Computed values

BiSeBr [P6_3mc, #186] by rev-vdW-DF2 → average volume per atom 32 Å³/atom
GaNiIrCd [F-43m, #216] by vdW-DF-C09 → average volume per atom 14 Å³/atom